According to PBEsol on r²SCAN geometries, substitutional rhenium on an copper site in a-Cu50Ta50 (averaged over sites) (remark: the same calculation in r2SCAN missed its lab check; a learned potential made the glass; only 2 sites gave a value; sites were chosen for an easy hop of the host's atom) has a vacancy-hop activation energy relative to Cu self-diffusion (migration barrier difference minus binding energy) of -0.03 eV.